HSE06 (partly with r2SCAN force constants) + T-matrix and Boltzmann transport gives Se on C's site in 4H-SiC (space group P63mc) (4H polytype, hexagonal (h) C site, charge +2, no free-carrier scattering, 1e20 defects/cm³, 300 K, relaxation-time approximation) (remark: the same calculation in r2SCAN missed its lab check on dopants that give free carriers; the defect's scattering is probably a little low) a phonon frequency (below which 50% of the heat is carried) of 2.6 THz and a phonon mean free path (below which 50% of the heat is carried) of 1700 nm.